crystal; space group; system; theory; remark; ⁷³Ge isotropic HF parameter a [MHz]; ⁷³Ge dipolar hyperfine constant T (A∥ = a_iso + 2T) [MHz]
rutile germanium dioxide; P4_2/mnm; nitrogen–nitrogen complex (N_O–N_O), charge 0, spin 1, about C2h symmetry, nucleus: Ge with 5 O at 1.88 to 1.89 Å and 1 N at 1.94 Å, 1.94 Å from the atom with the most spin, mean of 2 alike; PBEsol on HSE06 geometries; the isotropic part lacks core polarization; 7.10; 0.17
germanium (Ge); -; gold on a lattice site (Au_Ge), at the measured lattice, charge -2, spin 1/2, about Cs symmetry, nucleus: Ge with 3 Ge at 2.43 to 2.46 Å and 1 Au at 2.45 Å, with the most spin; DD-PBE0 on HSE06 geometries; "sensitive to the k-mesh; rough, as it's sensitive to the k-mesh; the isotropic part lacks core polarization"; -75.9; -8.25